{"compound": "wolframite-type MgWO4", "space_group": "P2/c", "method": "r2SCAN", "electron effective mass [electron masses]": 2.85}
{"compound": "NaMgCd3P3", "space_group": "Cm", "method": "r2SCAN", "electron effective mass [electron masses]": 0.10}
{"compound": "TlFeS2", "space_group": "P42/mmc", "method": "r2SCAN+rVV10", "electron effective mass [electron masses]": 1.32}
{"compound": "YCuS₂", "space_group": "P2₁2₁2₁", "method": "r2SCAN", "electron effective mass [electron masses]": 0.63}